* O_i defect in amorphous In-Ga oxide, cation ratio In:Ga = 2:1, site relaxing to an O–O peroxide dimer in the 0 charge state, with neighbors Ga at 1.86 Å and In at 2.17 Å on one end, two In at 2.22 and 2.52 Å on the other: HISS (remark: a learned potential made the glass; not checked against measurements, and a related check on crystals missed; a single hole may be bound too weakly; one site in one model; includes a lasting rearrangement of the glass; a lower form of another sort isn't counted) (0/−) level's depth below the conduction band minimum 0.87 eV, (−/2−) level's depth below the conduction band minimum 2.15 eV, acceptor ionization energy (0/−) 2.43 eV, (−/2−) level relative to the valence band maximum 1.14 eV